{"formula": "moissanite-6H (CSi)", "xc": "PET-OMat-S (machine-learned potential)", "remark": "doubtful: it includes the strain energy of another functional's geometry", "E_form [eV atom⁻¹]": -0.26, "experiment": "formation enthalpy = -65.2 kJ/mol, or -0.338 eV/atom (6H, 298 K)"}